| formula | symmetry | system | theory | remark | result |
|---|---|---|---|---|---|
| TaSiC2 | R3m, No. 160 | - | rev-vdW-DF2 | - | electronic density of states near the Fermi level (within about 0.2 eV) 0.392 states/eV per atom; mean Fermi velocity ⟨vF⟩ 3.594 10⁵ m/s |
| ordered Hf0.25Zr0.75O2 | Amm2, No. 38 | substitutional niobium impurity at the zirconium site (Nb(Zr)) (site 2 of 2), substituted fraction x = 1/6 | GGA-PBEsol | - | total magnetic moment per cell 1 μ_B; highest spin moment of any atom 0.436 μ_B |
| WGeSi | I4mm, No. 107 | (110) surface, 9.3-Å-thick slab | optB86b-vdW | - | E_vac − EF 4.6 eV |
| ordered Hf0.5Zr0.5S3 | Pm, No. 6 | - | PBE+D3(BJ) | - | crystal density 4.786 g/cm³; average nearest-neighbor distance 2.335 angstrom; cell parameter a 5.064 angstrom; b-axis lattice constant 3.591 angstrom; c-axis length 8.884 angstrom; conventional unit cell angle β 97.07 degrees |
| TiScN2 | Pmmn, No. 59 | (010) surface, 8.8-Å-thick slab | LDA | - | E_vac − EF 3.0 eV |
| SnSb2Se2Te2 | R3m, No. 160 | 2D slab, number of layers: 1 | PBE+D3(BJ) | doubtful | ionization potential 5.0 eV |
| SnZrS4 | P3m1, No. 156 | substitutional gallium impurity at the tin site (Ga(Sn)), substituted fraction x = 1/4 | SevenNet-0+D3(BJ) (machine-learned potential) | - | substitution energy E_sub 0.1 eV |
| Cu3Au-type Zn3Ti | - | (111) surface, 11.1-Å-thick slab | revPBE | - | E_vac − EF 3.4 eV |
| copper indium oxide | R3m, No. 160 | (11-20) surface, 5.2-Å-thick slab | PET-MAD-S 1.6 (machine-learned potential) | - | surface energy 0.9 J m-2 |
| SnHfSe2Te2 | Pm, No. 6 | 2D slab, N = 2 layers | optB88-vdW | - | calculated band gap 0.0 eV |
| NiPdSi2 | Pmn21, No. 31 | (100) surface, 6.8-Å-thick slab | LDA | - | electronic density of states near the Fermi level (within about 0.2 eV) 0.418 states/eV per atom |
| WTaO4 | I41md, No. 109 | - | GGA-PBEsol | - | E_f -2.3 eV atom⁻¹ |